DFT results

formula; symmetry; system; method; remark; result
Sr₂RuZnO₆; I4/m; -; PBEsol+DMFT; -; "largest lasting moment of a d shell in the paramagnet 1.448 μB; largest instantaneous moment of a d shell 2.110 μB"
L12 NbRu₃; -; -; DFT-r2SCAN; -; "lattice constant a 3.872 Å; density 11.34 g/cm³; mean distance to the nearest neighbour 2.738 Å; shortest distance from Ru to its first shell of neighbours 2.738 Å; longest distance from Ru to its first shell of neighbours 2.738 Å"
TaNbMoPd; F4̄3m; -; MACE-MPA-0 (machine-learned potential); -; energy of formation -0.12 eV/atom
RbKAlF₅; Pmmm; -; DFT (LDA); -; volume 15.9 Å³/atom
Sb₃AlAs₄; P3m1; -; DFT-PBEsol; without LO-TO splitting; top optical phonon 390 cm-1
Sn₂ZrS₃Te₃; P3m1; -; r2SCAN+rVV10; -; "elastic constant C33 30.10 GPa; elastic constant C44 7.96 GPa; Poisson's ratio (Hill average) 0.278"
Cd₂Mg₅O₇; R3m; -; DFT-HSE06; -; "theoretical smallest direct gap 1.592 eV; hole mass (harmonic mean over directions) 1.272 m_e"
CdZnS₂; R3m; -1.6% uniaxial deformation along [0001]; AM05; -; theoretical smallest direct gap 1.617 eV
GeSb₂Se₄; R3̄m; -; rVV10; -; volume 26.9 Å³/atom
VW₂NbSi₈; P4/mmm; -; DFT (LDA); -; volume 13.3 Å³/atom
RuIr₇; Fm3̄m; -; MS2; -; volume 13.9 Å³/atom
Ga₃SiCN₃; Pm; -; DFT-PBEsol; -; static permittivity 10.6